* Ga2ZnY (P4/mmm, #123), Zn(Y)⁰ center, 32-atom cell: HSE06 hybrid DFT D(E) averaged from about 0.4 eV below to about 0.4 eV above E_F 0.327 states/eV per atom